Q: What does r2SCAN+rVV10 give for an antiparallel bilayer of BN with its upper layer shifted 5/6 of the cell's long diagonal from Ab Ac stacking (sites lettered from the bottom, anions in capitals, Ab Ba is at 1/3) (remark: not checked against measurements)?
A: The energy relative to Ab Ba stacking is 14.41 meV per unit cell and the interlayer distance between facing atomic planes is 3.434 Å.